Simulation summary

Ag₂CdSiS₄(010) surface (Pmn2₁) was studied in r2SCAN meta-GGA, where its ionization potential (IP) equals 5.67 eV.

magnesium oxide(100) surface was studied in r²SCAN+U+rVV10, where its ionization potential (IP) equals 5.46 eV. In the lab, it shows an ionisation energy of 6.7 eV (rock-salt, (100) face).

Within r2SCAN meta-GGA, α-Ga₄GeO₈(20-1) surface is found to have an ionization potential (IP) of 8.18 eV.

Within r²SCAN+rVV10, CdAlAsTe(11-20) surface (R3m) is found to have an ionization potential (IP) of 5.32 eV.